First-principles data

We ran r²SCAN on the (010) surface of Pt2GeSi2 in P21/m (3.6 Å film) (remark: doubtful) and found that its DOS near EF (about ±0.2 eV) is 0.275 states/eV per atom.
We ran HISS on TaAl (11-20) in P6_3/mmc, #194 (8.7 Å film) (remark: doubtful) and found that its DOS near EF (about ±0.2 eV) is 0.404 states/eV per atom.
When a sheet of CoPtSe4 in P2/m (3 layers) is calculated with rVV10, the DOS near EF (about ±0.2 eV) is 0.625 states/eV per atom.
When Zr6IrCu5 (010) in Cmmm, #65 (20.4 Å film) is calculated with GGA-PBEsol, the DOS near EF (about ±0.2 eV) is 0.993 states/eV per atom.
We ran LDA on Y3Au2Ge4 in C2/m, #12 and found that its DOS near EF (about ±0.2 eV) is 0.396 states/eV per atom.
When YPtAu2 (100) in I4/mmm, #139 (4.1 Å film) is calculated with GGA-PBEsol (remark: doubtful), the DOS near EF (about ±0.2 eV) is 0.572 states/eV per atom.
We ran GGA-PBEsol on Hf3Si2 (101) in P4/mbm, #127 (6.4 Å film) and found that its DOS near EF (about ±0.2 eV) is 0.872 states/eV per atom.
We ran r²SCAN on the (11-20) surface of Ta4CN3 in P-6m2 (7.4 Å film) and found that its DOS near EF (about ±0.2 eV) is 0.468 states/eV per atom.
We ran r²SCAN+rVV10 on Rh4NiIn5 (101) in P4/mmm, #123 (9.2 Å film) and found that its DOS near EF (about ±0.2 eV) is 0.598 states/eV per atom.
We ran HSE12s on the (010) surface of SrPdNiGa5 in Imm2 (14.2 Å film) and found that its DOS near EF (about ±0.2 eV) is 0.350 states/eV per atom.
We ran OFR2 on a thin film exposing the (110) face of Sr4RhAg2 (about 13 Å thick (on the ordered crystal's own axes)) and found that its DOS near EF (about ±0.2 eV) is 0.666 states/eV per atom.
We ran r²SCAN on Ru2PtGa3 in Cmmm, #65 and found that its DOS near EF (about ±0.2 eV) is 0.211 states/eV per atom.
We ran WC on NiTi martensite (001) (18.6 Å film) and found that its DOS near EF (about ±0.2 eV) is 0.777 states/eV per atom.
When PtAu3 (100) in I4/mmm, #139 (8.2 Å film) is calculated with r²SCAN, the DOS near EF (about ±0.2 eV) is 0.334 states/eV per atom.
When the (0001) surface of MnFe4 in R-3m (12.1 Å film) is calculated with WC, the DOS near EF (about ±0.2 eV) is 1.149 states/eV per atom, the electron spin polarization in an energy window around EF is 20.69 % and the maximum site-projected spin moment is 2.837 μB.
When a thin film exposing the (110) face of MoRu3Si2 (about 8 Å thick (on the ordered crystal's own axes)) is calculated with r²SCAN, the DOS near EF (about ±0.2 eV) is 0.487 states/eV per atom.
When PdAg4Sn (010) in C2/m, #12 (4.3 Å film) is calculated with r²SCAN+SOC (remark: doubtful), the DOS near EF (about ±0.2 eV) is 0.187 states/eV per atom.
When Nb3Cr (110) in Fm-3m, #225 (9.0 Å film) is calculated with r²SCAN, the DOS near EF (about ±0.2 eV) is 1.115 states/eV per atom.
When a thin film exposing the (001) face of Au4Cu2Zn3 (about 12 Å thick (on the ordered crystal's own axes)) is calculated with HSE06, the DOS near EF (about ±0.2 eV) is 0.222 states/eV per atom.
When MoCu in P4/mmm, #123 is calculated with r²SCAN+rVV10, the DOS near EF (about ±0.2 eV) is 0.671 states/eV per atom and the average vF is 5.853 10⁵ m/s.
We ran HSEsol+SOC on a thin film exposing the (100) face of AuGeTe4 (about 10 Å thick (on the ordered crystal's own axes)) and found that its DOS near EF (about ±0.2 eV) is 0.571 states/eV per atom.
When the (100) surface of TiTa2Ge2 in P4/mbm (6.7 Å film) is calculated with r²SCAN, the DOS near EF (about ±0.2 eV) is 0.975 states/eV per atom.
When LaCoPdP2 (110) in P4/nmm, #129 (4.1 Å film) is calculated with r²SCAN+rVV10, the DOS near EF (about ±0.2 eV) is 0.466 states/eV per atom.
When YbAg2Si2 (100) in I4/mmm, #139 (4.1 Å film) is calculated with GGA-PBEsol (remark: doubtful), the DOS near EF (about ±0.2 eV) is 1.331 states/eV per atom.
We ran r²SCAN on YNiSiN (100) in P4/nmm, #129 (3.6 Å film) and found that its DOS near EF (about ±0.2 eV) is 0.264 states/eV per atom.
We ran HSE06 on PtNi4 (110) in I4/m, #87 (8.0 Å film) and found that its DOS near EF (about ±0.2 eV) is 0.177 states/eV per atom, its electron spin polarization in an energy window around EF is 26.41 % and its maximum site-projected spin moment is 1.168 μB.
When Hf2NiCu3Al2 (11-20) in P3m1, #156 (6.2 Å film) is calculated with r²SCAN+rVV10, the DOS near EF (about ±0.2 eV) is 0.649 states/eV per atom.
We ran MS-PBEl on La4CSe3 (110) in P2/c, #13 (10.7 Å film) and found that its DOS near EF (about ±0.2 eV) is 0.381 states/eV per atom.
When a two-dimensional crystal of HfMoSn3Se10 in Cm, #8 (1 layer) is calculated with vdW-DF-cx, the DOS near EF (about ±0.2 eV) is 0.269 states/eV per atom.
When HfAgGe2 in P4/nmm, #129 is calculated with GGA-PBEsol, the DOS near EF (about ±0.2 eV) is 0.391 states/eV per atom.
When HfAu5 in C2/m, #12 is calculated with TM, the DOS near EF (about ±0.2 eV) is 0.440 states/eV per atom.
When a thin film exposing the (100) face of SrPdAuAs2 (about 9 Å thick (on the ordered crystal's own axes)) is calculated with SCAN+rVV10, the DOS near EF (about ±0.2 eV) is 0.371 states/eV per atom.